Compound	Space group	Theory	Result
HfCrLiSe4	No. 10	r2SCAN meta-GGA	sizes of spin moments (with spin-orbit coupling, Cr) 2.93 μB
Li6Sr3Pb5	Immm	r2SCAN meta-GGA	resistivity times mean free path along worst axis 59.5 ×10⁻¹⁶ Ω m²
Cu2CeSr2S5	No. 12	r2SCAN meta-GGA	field gradient Vzz (Sr) 4.08 ×10²¹ V/m²; field gradient's asymmetry (Sr) 0.16; quadrupole coupling size (Sr) 30.1 MHz; highest NQR line (Sr) 5.00 MHz; field gradient Vzz (Cu) 1.74 ×10²¹ V/m²; field gradient's asymmetry (Cu) 0.22
Ga3Cu2Y2	No. 63	r2SCAN meta-GGA	mean Bader basin volume (Y) 16.0 Å³; mean Bader basin volume (Cu) 16.8 Å³; mean Bader basin volume (Ga) 21.5 Å³